- intermetallic CaAu6Zn (P4/mmm): DFT-r2SCAN single-crystal elastic constant C11 119 GPa, single-crystal elastic constant C12 116 GPa, single-crystal elastic constant C13 87.7 GPa, single-crystal elastic constant C33 138 GPa, single-crystal elastic constant C44 28.6 GPa, single-crystal elastic constant C66 50.4 GPa
- Ba2B6O9(OH)4 (P21): DFT-r2SCAN single-crystal elastic constant C11 108 GPa, single-crystal elastic constant C12 40.9 GPa, single-crystal elastic constant C13 34.0 GPa, single-crystal elastic constant C22 192 GPa, single-crystal elastic constant C23 26.2 GPa, single-crystal elastic constant C33 116 GPa
- SrHf4S8 (R-3m): DFT-r2SCAN single-crystal elastic constant C11 132 GPa, single-crystal elastic constant C12 29.2 GPa, single-crystal elastic constant C13 18.7 GPa, single-crystal elastic constant C33 49.6 GPa, single-crystal elastic constant C44 19.2 GPa, single-crystal elastic constant C14 -7.3 GPa
- FeN2F2 (C2/m): r2SCAN+rVV10 single-crystal elastic constant C44 2.7 GPa, single-crystal elastic constant C55 3.1 GPa, single-crystal elastic constant C66 21.7 GPa, single-crystal elastic constant C15 0.7 GPa, single-crystal elastic constant C25 -0.1 GPa, single-crystal elastic constant C35 -2.3 GPa
- Mn3Cr2Sn(PO4)6 (P1): r2SCAN+U single-crystal elastic constant C11 225 GPa, single-crystal elastic constant C12 97.5 GPa, single-crystal elastic constant C13 103 GPa, single-crystal elastic constant C22 209 GPa, single-crystal elastic constant C23 119 GPa, single-crystal elastic constant C33 228 GPa
- Ca4Zn3FeSi8O24 (P1): r2SCAN+U single-crystal elastic constant C44 52.4 GPa, single-crystal elastic constant C55 62.6 GPa, single-crystal elastic constant C66 64.4 GPa, single-crystal elastic constant C14 -5.6 GPa, single-crystal elastic constant C15 -30.6 GPa, single-crystal elastic constant C16 29.5 GPa
- Sr2MgF6 (strontium magnesium fluoride) (P21/c): DFT-r2SCAN single-crystal elastic constant C11 48.5 GPa, single-crystal elastic constant C12 35.4 GPa, single-crystal elastic constant C13 23.5 GPa, single-crystal elastic constant C22 94.7 GPa, single-crystal elastic constant C23 45.5 GPa, single-crystal elastic constant C33 76.7 GPa
- intermetallic Fe2Ni5Pt4 (C2/m): DFT-r2SCAN single-crystal elastic constant C44 107 GPa, single-crystal elastic constant C55 61.1 GPa, single-crystal elastic constant C66 107 GPa, single-crystal elastic constant C15 -10.1 GPa, single-crystal elastic constant C25 -2.5 GPa, single-crystal elastic constant C35 35.2 GPa
- CuAsS (R-3m): r2SCAN+rVV10 single-crystal elastic constant C11 117 GPa, single-crystal elastic constant C12 54.6 GPa, single-crystal elastic constant C13 20.2 GPa, single-crystal elastic constant C33 47.6 GPa, single-crystal elastic constant C44 13.0 GPa, single-crystal elastic constant C14 1.4 GPa
- Bi2ZnPtO6 (bismuth zinc platinum oxide) (P21/c): DFT-r2SCAN single-crystal elastic constant C44 69.9 GPa, single-crystal elastic constant C55 61.4 GPa, single-crystal elastic constant C66 35.2 GPa, single-crystal elastic constant C15 -12.1 GPa, single-crystal elastic constant C25 -0.7 GPa, single-crystal elastic constant C35 2.5 GPa
- CuSb3(PO4)6 (R3): DFT-r2SCAN single-crystal elastic constant C11 139 GPa, single-crystal elastic constant C12 23.8 GPa, single-crystal elastic constant C13 54.3 GPa, single-crystal elastic constant C33 121 GPa, single-crystal elastic constant C44 57.7 GPa, single-crystal elastic constant C14 -8.2 GPa
- Ca3In4Ge2 (P-62m): DFT-r2SCAN single-crystal elastic constant C11 79.5 GPa, single-crystal elastic constant C12 38.8 GPa, single-crystal elastic constant C13 26.9 GPa, single-crystal elastic constant C33 86.8 GPa, single-crystal elastic constant C44 20.1 GPa
- ScZr4N (scandium zirconium nitride) (C2/c): DFT-r2SCAN single-crystal elastic constant C46 1.1 GPa
- Sr2ZrO4 (strontium zirconium oxide) (Pbam): DFT-r2SCAN single-crystal elastic constant C11 218 GPa, single-crystal elastic constant C12 91.1 GPa, single-crystal elastic constant C13 57.6 GPa, single-crystal elastic constant C22 162 GPa, single-crystal elastic constant C23 79.3 GPa, single-crystal elastic constant C33 249 GPa
- half-Heusler titanium cobalt antimonide: DFT-r2SCAN single-crystal elastic constant C11 289 GPa, single-crystal elastic constant C12 87.0 GPa, single-crystal elastic constant C44 75.5 GPa
- SrWO4 (strontium tungstate) (P4/nbm): DFT-r2SCAN single-crystal elastic constant C11 108 GPa, single-crystal elastic constant C12 29.9 GPa, single-crystal elastic constant C13 63.8 GPa, single-crystal elastic constant C33 138 GPa, single-crystal elastic constant C44 53.7 GPa, single-crystal elastic constant C66 22.7 GPa
- Ta3MnB7 (tantalum manganese boride) (Cmcm): DFT-r2SCAN single-crystal elastic constant C11 588 GPa, single-crystal elastic constant C12 160 GPa, single-crystal elastic constant C13 173 GPa, single-crystal elastic constant C22 634 GPa, single-crystal elastic constant C23 167 GPa, single-crystal elastic constant C33 597 GPa
- Ag5SbO5 (C2/m): DFT-r2SCAN (remark: elastically unstable) single-crystal elastic constant C44 10.2 GPa, single-crystal elastic constant C55 5.2 GPa, single-crystal elastic constant C66 -3.8 GPa, single-crystal elastic constant C15 -6.5 GPa, single-crystal elastic constant C25 -2.2 GPa, single-crystal elastic constant C35 -12.3 GPa
- MgAlO(PO4) (P21/c): DFT-r2SCAN single-crystal elastic constant C44 59.1 GPa, single-crystal elastic constant C55 35.9 GPa, single-crystal elastic constant C66 56.9 GPa, single-crystal elastic constant C15 -12.6 GPa, single-crystal elastic constant C25 3.3 GPa, single-crystal elastic constant C35 -5.3 GPa
- Nb2NiAs (niobium nickel arsenide) (P21/m): DFT-r2SCAN single-crystal elastic constant C11 330 GPa, single-crystal elastic constant C12 152 GPa, single-crystal elastic constant C13 149 GPa, single-crystal elastic constant C22 338 GPa, single-crystal elastic constant C23 150 GPa, single-crystal elastic constant C33 291 GPa
- YCu2Te3 (yttrium copper telluride) (C2/m): r2SCAN+rVV10 single-crystal elastic constant C11 62.8 GPa, single-crystal elastic constant C12 23.9 GPa, single-crystal elastic constant C13 36.7 GPa, single-crystal elastic constant C22 61.5 GPa, single-crystal elastic constant C23 26.6 GPa, single-crystal elastic constant C33 55.8 GPa
- MgTi8S16 (magnesium titanium sulfide) (P-3m1): r2SCAN+rVV10 single-crystal elastic constant C11 156 GPa, single-crystal elastic constant C12 33.9 GPa, single-crystal elastic constant C13 15.1 GPa, single-crystal elastic constant C33 58.7 GPa, single-crystal elastic constant C44 17.7 GPa, single-crystal elastic constant C14 -3.0 GPa
- CaInMo2O8 (calcium indium molybdenum oxide) (I-4): r2SCAN+U single-crystal elastic constant C16 26.7 GPa
- SrTiF6 (strontium hexafluorotitanate) (Fm-3m): DFT-r2SCAN single-crystal elastic constant C11 142 GPa, single-crystal elastic constant C12 9.5 GPa, single-crystal elastic constant C44 6.1 GPa
- Lu2Ni2Al (Immm): DFT-r2SCAN single-crystal elastic constant C44 28.2 GPa, single-crystal elastic constant C55 42.9 GPa, single-crystal elastic constant C66 69.4 GPa
- intermetallic Ta2FeGa3 (P63/mmc): DFT-r2SCAN single-crystal elastic constant C11 312 GPa, single-crystal elastic constant C12 117 GPa, single-crystal elastic constant C13 108 GPa, single-crystal elastic constant C33 333 GPa, single-crystal elastic constant C44 112 GPa
- hollandite KIr4O8 (C2/m): DFT-r2SCAN single-crystal elastic constant C46 1.4 GPa
- C6H6ClCuNO3 (P-1): r2SCAN+rVV10 single-crystal elastic constant C11 35.2 GPa, single-crystal elastic constant C12 18.1 GPa, single-crystal elastic constant C13 20.3 GPa, single-crystal elastic constant C22 85.9 GPa, single-crystal elastic constant C23 57.0 GPa, single-crystal elastic constant C33 54.7 GPa
- Ag2HgGeTeSe3 (Cm): r2SCAN+rVV10 single-crystal elastic constant C11 71.4 GPa, single-crystal elastic constant C12 23.2 GPa, single-crystal elastic constant C13 38.7 GPa, single-crystal elastic constant C22 50.2 GPa, single-crystal elastic constant C23 27.9 GPa, single-crystal elastic constant C33 47.9 GPa
- PdSe2S2 (P-1): DFT-r2SCAN single-crystal elastic constant C44 28.3 GPa, single-crystal elastic constant C55 18.6 GPa, single-crystal elastic constant C66 20.6 GPa, single-crystal elastic constant C14 8.0 GPa, single-crystal elastic constant C15 -1.3 GPa, single-crystal elastic constant C16 4.8 GPa
- SrAg2RhF8 (P2/m): DFT-r2SCAN single-crystal elastic constant C11 65.7 GPa, single-crystal elastic constant C12 50.7 GPa, single-crystal elastic constant C13 36.0 GPa, single-crystal elastic constant C22 120 GPa, single-crystal elastic constant C23 45.6 GPa, single-crystal elastic constant C33 87.8 GPa
- intermetallic Ta5Rh (Cmmm): DFT-r2SCAN single-crystal elastic constant C44 95.5 GPa, single-crystal elastic constant C55 59.7 GPa, single-crystal elastic constant C66 86.1 GPa